First-principles data

At the GGA-PBEsol level, AlW₂Ti₃ [P4/mmm] shows a DOS within ~0.2 eV of EF of 0.933 states/eV per atom, a G_VRH of 62.83 GPa, an aggregate Young's modulus Y (VRH) of 167.2 GPa, an elastic tensor component C11 of 239.7 GPa, an elastic tensor component C12 of 148.4 GPa and an elastic tensor component C13 of 119.6 GPa.